Calculated properties

a regular Si-O bond near the interface of HfO2/nitrided SiO2 on Si(001), 1.4 Å into the amorphous SiO2 from interface 2, the first interface of SiO2 with HfO2, total charge 0, reaction: among the atoms of Si-O + a free H atom, a step that breaks Hf-O and Hf-O and forms Hf-O, Hf-O, Hf-O and O-H by HSE06 (remark: one path at one site in one model; a more direct path may be much lower; the path may cross electronic states; may include a change elsewhere in the stack; not checked against measurements) -> energy of the TS with respect to the neutral site alone and an isolated hydrogen atom 1.10 eV
baddeleyite (ZrO₂), Ni substitutional on Zr, charge +1, spin 1/2, about C1 symmetry, nucleus: O with 1 Ni at 1.85 Å and 2 Zr at 2.10 to 2.17 Å, 2.56 Å from the atom with the most spin by DD-PBE0 on HSE06 geometries (remark: a lower, rearranged state exists) -> ¹⁷O Fermi contact term -8.28 MHz, axial component of the ¹⁷O hyperfine tensor, (A∥ − A_iso)/2 -7.85 MHz, nuclear quadrupole coupling constant of ¹⁷O -7.86 MHz, net spin within the atom's Voronoi cell 0.039 electrons
monoclinic Ga₂O₃, Ca–Ti defect pair (Ca_Ga–Ti_Ga), charge +1, spin 1/2, on the Ga site with 6 O at a mean 2.00 Å and the Ga site with 6 O at a mean 2.00 Å, about C1 symmetry, nucleus: O with 3 Ga at 1.86 to 1.95 Å, 2.76 Å from the atom with the most spin by HSE06 -> ¹⁷O Fermi contact term -8.04 MHz, axial component of the ¹⁷O hyperfine tensor, (A∥ − A_iso)/2 -7.49 MHz, nuclear quadrupole coupling constant of ¹⁷O 6.71 MHz, nuclear quadrupole coupling asymmetry η 0.15, net spin within the atom's Voronoi cell 0.040 electrons, s-orbital spin population in the atom's PAW sphere 0.001 electrons
short-circuited TiN(111)/HfO₂(001)/TiN(111) capacitor with a polar Pca2_1 film and Ti-terminated electrodes, 8 cation planes thick, rock-salt TiN strained to fit the film, abrupt single-domain model, polarization counted from cubic fluorite, polarized from bottom to top, with one O moved from the film's outermost layer into the electrode at the top interface, one per 79 Å², neutral cell by r²SCAN+rVV10 (remark: this method missed its lab check; an electrode reconstructed; the defect may be spread over several sites) -> net energy of relocating that O atom into the electrode 0.11 eV
the reaction CH3CH(CH3)NC(CH3)NC(CH3)CH3* → CH3CH(CH2)NC(CH3)NC(CH3)CH3* + H* on Al-terminated NiAl(100) by optB88-vdW//rev-vdW-DF2 (remark: not checked against measurements) -> surface reaction energy ΔE, each adsorbate in its own cell -0.63 eV
P2O5-SiO2 glass with an atomic ratio Si:P of 8:1 (model composition Si₃₂P₄O₇₄), reaction Si-O + CH3OH → Si-OCH3 + H-O of one molecule with one Si-O bond, scission of a representative 1.61 Å bond, with 4 O around the attacked silicon and 2 Si subtending 132° at the leaving oxygen by PBE0-D3(BJ) on r²SCAN+rVV10 geometries (remark: the glass is a bond-switching model) -> computed band gap at Γ of the host cell before the molecule is added 7.79 eV, computed Γ-point electronic gap of the cell in the initial state (molecule in place, not yet reacted) 7.06 eV, computed supercell bandgap at the Γ point in the transition state 7.51 eV, computed band gap Eg of the simulation cell (Γ point, product) 7.71 eV
amorphous ternary oxide containing indium and zinc in a mole ratio of 1 to 2, O atom (bonded to 2 In and 3 Zn; to 1 In and 3 Zn without the defect; 3.62 Å from the defect) at an O vacancy holding two H (charge +2; as one H on metal and a hydroxyl; the missing O was bonded to 2 In and 2 Zn; nearest metals Zn at 1.9 Å, In at 2.4 Å, Zn at 2.7 Å, In at 2.7 Å and Zn at 3.1 Å) by r2SCAN (remark: not checked against measurements; a learned potential made the glass; without the cell's charged background, about 0.2 eV higher per unit of positive charge; with the core hole its sign may differ) -> initial-state ΔBE(O 1s) vs. the O mean in the defect-free film 0.08 eV, O 1s binding energy shift in the initial-state approximation, relative to the same atom without the defect 0.27 eV
low quartz (SiO₂), C–Cu defect pair (C_O–Cuᵢ), total spin moment of 1 μB in the -2 charge state and 0 μB in the -3 charge state, with a metastable structure in the -3 charge state by HSE06 (remark: one charge is never the lowest (negative U); an unsure charge correction; such values missed their lab check) -> emission FWHM at 0 K for hole capture in charge state -3 0.58 eV
W(CO)₆ adsorption on fluorinated rutile-phase TiO₂(110) (5.2 F_t and 5.2 F_br per nm²), molecular adsorption, coverage 0.87 nm⁻² by RPBE-D3//r²SCAN+rVV10 (remark: not checked against measurements; the gap nearly closes, so it's sensitive to the cell and method; depends on the slab's thickness; the surface is metastable, as it has a lower form) -> E_ads (negative for stable adsorption) -0.46 eV
one Si atom on free-standing graphene with a four-atom hole (one C and its three neighbours), at the transition state for passing through by rev-vdW-DF2 on r²SCAN+rVV10 geometries (remark: bonds of the sheet break open; the spin state depends on the k-mesh) -> total magnetization 1 Bohr magnetons
amorphous ternary oxide containing gallium and zinc in a mole ratio of 5 to 1, O atom (neighbours Ga at 1.84 Å (which has 4 O), Ga at 1.98 Å (4 O), Ga at 2.12 Å (5 O), Ga at 2.25 Å (5 O); 2.4 Å from the defect) at an O vacancy holding two H (charge 0; as two H on metals; the missing O was bonded to 3 Ga; nearest metals Ga at 1.7 Å, Ga at 1.9 Å, Ga at 2.1 Å, Zn at 2.9 Å and Ga at 3.0 Å) by LAK ΔSCF on r²SCAN geometries (remark: not checked against measurements; a learned potential made the glass) -> O 1s chemical shift in binding energy, referenced to the average of all O sites in the defect-free film -0.63 eV
a 4-atom Sn cluster on Rh(111), unreacted with the surface by r²SCAN+rVV10 (remark: this method missed its lab check; the program warned about an electronic state; the slab's magnetism may be an artefact) -> energy of the non-flat (heaped or upright) geometry referenced to the flat-lying geometry 1.95 eV
3C-GaP, Sn substitutional on P, charge 0, spin 1/2, about C1 symmetry, nucleus: Ga with 3 P at 2.33 to 2.34 Å and 1 Sn at 2.66 Å, 2.66 Å from the atom with the most spin by DD-PBE0 on HSE06 geometries (remark: the isotropic part lacks core polarization) -> A_iso(⁶⁹Ga) 94.8 MHz, anisotropic part (A∥ − a_iso)/2 of the ⁶⁹Ga hyperfine interaction 54.2 MHz
bare CoSi2(111), ending in a Si-Co-Si trilayer, ordered monolayer of the amine C18H39N (R-NH2 → RNH2*, R = octadecyl), 3.28 molecules/nm², 2 per cell by rev-vdW-DF2 -> total number of gauche linkages in the tails 0 per cell, average number of bonds to the surface 1 per molecule, average length of the bonds between the molecule's nitrogen and surface silicon 2.05 Å
reactant complex (RC) of the protolysis MoO₂(CH₃O)Br(g) + CH₃OH(g) → MoO₂(CH₃O)₂(g) + HBr(g), multiplicity: singlet by ωB97X-D3(BJ) -> d(Mo–Br) for the bond broken by the reaction 2.50 Å, Mayer bond index of the Mo-Br bond that the reaction cleaves 0.86, d(H–O) for the bond broken by the reaction 0.97 Å, Mayer bond index of the H-O bond that the reaction cleaves 0.94, molybdenum–oxygen distance for the bond that the reaction forms 2.29 Å, Mayer bond order of the Mo–O bond formed in the reaction 0.30
2H-WS2 in P63/mmc, Ta on W's site next to a vacancy of S, 2H polytype, at the measured lattice, charge -1, atom: Ta with 5 S at 2.41 to 2.44 Å and 2 W at 3.04 Å, part of the defect by PBEsol ΔSCF on r²SCAN geometries (remark: such values missed their lab check, which had only other elements; the frozen core may make Ta's shifts 10 to 20% too large) -> Ta 4f core-level binding energy shift relative to substitutional Ta on the W site in charge state -1 0.06 eV
VSi₂ in P6₂22, No. 180, Heᵢ migration by r2SCAN (remark: not checked against measurements; reaching this path from the most stable site may cost more) -> classical migration barrier in the [001] direction (no zero-point correction) 0.11 eV, ZPE-corrected diffusion barrier along [001] 0.09 eV
OH/Si(111) at 1 ML coverage (one OH on every topmost Si), etch step (*Si)3Si(OH) + HF(g) + H2O(g) → (*Si)2SiF(OH) + *SiH + H2O(g) (HF breaking the Si-Si back bond, with H2O as the proton's relay), 1.15 nm² supercell by r²SCAN+rVV10 (remark: its k-points omit Γ, so the gap may be too wide) -> highest occupied level of the slab relative to the vacuum level before reaction -4.56 eV, LUMO level of the slab before the etch step (E_vac = 0) -3.26 eV, vacuum-aligned highest occupied level of the product slab, free of gaseous products -4.89 eV, bottom of the slab's unoccupied states relative to vacuum at the end of the step, with any evolved gas removed -3.58 eV
Co diffusion along the Σ7 (321)[-111] symmetric tilt grain boundary in fcc Cu by PBEsol (remark: the same calculation in r2SCAN missed its lab check) -> Q = E_f + Em along [1̄11] (E_f = 0 if no defect must form) 1.26 eV, Q = E_f + Em along [14̄5] (E_f = 0 if no defect must form) 1.26 eV, activation energy in the easiest direction minus the bulk value -1.10 eV, effective boundary activation energy with segregation, Qgb + E_seg, minus the bulk activation energy (lowest-Q direction) -1.10 eV
ZrSiO₄ in I4₁/amd, No. 141, Cl in an interstitial position by DD-RSH-CAM (remark: a lower state may be missing; an unsure finite-size correction; the carriers may be the host's own; a charge may not be stable; this method missed its lab check) -> (5+/4+) thermodynamic transition level above the valence band edge 1.10 eV, (5+/4+) thermodynamic transition level below the conduction band edge 6.90 eV
amorphous In-Ga-Zn oxide (In:Ga:Zn = 1:2:1), O atom (bonded to 2 In, 1 Ga and 1 Zn; to 1 In, 1 Ga and 1 Zn without the defect; 2.86 Å from the defect) at interstitial H (charge -1; as a hydroxyl; nearest metals Zn at 2.3 Å, Zn at 2.4 Å, Zn at 2.6 Å, Ga at 2.8 Å and Ga at 3.5 Å) by LAK on r²SCAN geometries (remark: such values missed their lab check; a learned potential made the glass; metals trap two of the electrons, and in HSE06 such forms are almost never as stable as charge +1; includes a lasting rearrangement of the glass) -> C_Q (e²qQ/h) of ¹⁷O 3.14 MHz
monoclinic HfO2 in P21/c, W on Hf's site next to interstitial H, charge +1, spin 1, about C1 symmetry, nucleus: Hf with 7 O at 2.04 to 2.25 Å, 3.36 Å from the atom with the most spin, the higher in isotropic coupling's size of 2 such by r²SCAN on HSE06 geometries -> net spin within the atom's Voronoi cell 0.007 electrons
amorphous In-Ga oxide (In:Ga = 3:1), O atom (bonded to 3 In at 2.01 to 2.14 Å) (the higher in coupling of 2 such), defect-free, quenched sample 7 by r²SCAN with semicore states (remark: such values missed their lab check; a learned potential made the glass) -> C_Q (e²qQ/h) of ¹⁷O 5.19 MHz
Cl diffusion into the Sc-terminated ScSi(010) surface, axes c < a < b, 1.7 Cl atoms/nm², from its most stable site on the surface to that 2.15 to 4.3 Å deep by RPBE on rescaled rev-vdW-DF2 geometries (remark: not checked against measurements; the saddle leads to a state with a displaced host atom) -> ZPE-uncorrected overall barrier 5.83 eV
SiHCl₃* → SiHCl₂* + Cl* on Si-terminated ZrSi₂(021) (c < a < b) by RPBE//rev-vdW-DF2 (remark: the saddle is mainly another motion than the bond's breaking) -> transition-state energy relative to the gas-phase reactant 0.84 eV
initially bare Ge(100), with buckled dimers (p(2×2)), then modified (added O: 0.8 per nm²), recoil ejection of Ge from the surface, kick along the outward normal to the Ge atom, which has 2 Ge-Ge and 1 Ge-O bonds to the surface and lies 0.07 Å below the highest atom, 1.28 nm² cell at 0 K by r²SCAN molecular dynamics (remark: not checked against measurements) -> outward E_kin of GeO after escape (estimate for 6.258 eV recoil) 0.14 eV, outward E_kin of GeO after escape (estimate for 7.931 eV recoil) 0.96 eV, outward E_kin of GeO after escape (estimate for 8.367 eV recoil) 0.78 eV
aqueous cleavage of the Si-N bond of the silicon oxynitride cluster model Si(OSiH₃)₂(NH₂)-NHSiH₃ by OH⁻ with N(CH₃)₄⁺, with 3 extra water molecules treated explicitly, 1 mol L⁻¹ preassembled etchant, via an associative pathway by LC-ωPBE-D3(BJ)/SMD//B3LYP-D4 (remark: this method missed its lab check) -> Gibbs free energy of association of the separated reactants into the reactant complex at 25 °C 32.3 kJ/mol, Gibbs free energy change at 25 °C from the separated reactants to transition state 1 (Si-O bond-forming step) 46.4 kJ/mol, ΔGIM relative to the sum of the isolated reactants (adduct intermediate, T = 25 °C) 0.6 kJ/mol, G_rel of the second TS (Si–N bond rupture with 2 H transfers, 25 °C, isolated reactants = 0) 33.0 kJ/mol, Gibbs free energy of the product complex relative to the separated reactants at 25 °C -37.1 kJ/mol
gaseous NiHCl2I by ωB97M-V//ωB97X-D3(BJ) (remark: spin-contaminated; a species has a lower, rearranged form) -> ground-state spin multiplicity 1
HfSiO4 in I41/amd, Al on Si's site next to La on Hf's site, charge -1, spin 1/2, about C1 symmetry, nucleus: La with 8 O at 2.30 to 2.48 Å, part of the defect, 4.8 Å from the atom with the most spin by r²SCAN on HSE06 geometries -> net spin within the atom's Voronoi cell 0.009 electrons
amorphous In-Ga oxide (In:Ga = 2:1), In atom (bonded to 6 O; 3.01 Å from the defect) at an O vacancy with one H 4.3 Å away (charge -1; as H on metal; the missing O was bonded to 2 In and 1 Ga; the metals nearest to the vacant site are In at 1.8 Å, In at 2.0 Å, In at 2.2 Å, In at 2.3 Å and In at 3.8 Å) by HSE06 on r²SCAN geometries (remark: such values missed their lab check, which had only other elements; a learned potential made the glass; it may ionize in a larger cell; metals trap two of the electrons, and in HSE06 such forms are almost never as stable as charge +1) -> ¹¹⁵In quadrupolar coupling constant C_Q -251 MHz
the aqueous cleavage of the Si-C bond of SiF3-C2H5 (a cluster model of a low-k film, as made or after a plasma) by OH⁻, 3 further explicit waters, etchant at 1 mol/L, associative path by LC-ωPBE-D3(BJ)/SMD//B3LYP-D4 (remark: this method missed its lab check) -> ΔG‡(25 °C, largest rise from reactants or any earlier minimum) 141.3 kJ/mol, common logarithm of the transition-state theory (TST) rate per bond per second in 1 molar etchant at 25 °C -12.0
single Ni adatom at a type-A step edge (square microfacet) of Hf(0001) by transition-state theory on r²SCAN+rVV10 with PBEsol's prefactor (remark: this method missed its lab check on barriers; the program warned about an electronic state; the slab's magnetism may be an artefact) -> intralayer hop rate per path on the terrace, 25 °C 1.2e+08 s⁻¹, intralayer hop rate per path on the terrace, 100 °C 9.4e+08 s⁻¹, intralayer hop rate per path on the terrace, 250 °C 9.6e+09 s⁻¹, intralayer hop rate per path on the terrace, 400 °C 3.5e+10 s⁻¹